| compound | symmetry | case | method | result |
|---|---|---|---|---|
| ScZrRuGa | P4mm | (110) surface plane, 6.9 Å slab | r2SCAN | E_vac − E_F 4.2 eV |
| AgGaO2 | I-42d | - | revTPSS | near-Fermi-level density of states (DOS, window half-width ≈ 0.4 eV) 0.390 states/eV per atom |
| Cu2AlBS4 | I-4 | (100) surface plane, 10.1 Å slab | PBEsol | ionization potential 5.7 eV |
| rock salt SrS | - | (001) surface plane, 12.0 Å slab | r2SCAN | surface energy per unit area 0.5 J/m^2 |